First-principles data

YRh6Ge4 (P-6m2) was studied in DFT-PBEsol, where its density of states within about 0.4 eV of the Fermi energy equals 0.427 states/eV per atom. Within HSE12s, hexagonal Al3IrTa2 (No. 194) (at 16 GPa) is found to have a density of states within about 0.4 eV of the Fermi energy of 0.387 states/eV per atom.